| compound | symmetry | system | theory | result |
|---|---|---|---|---|
| Al₆VGaO₁₂ | R3 | - | DFT (PBEsol) | calculated band gap 0.00 eV |
| MgSiO3 | C2/m | (100) surface, 10.4 Å film | HSE06@PBE | ionization potential 7.93 eV |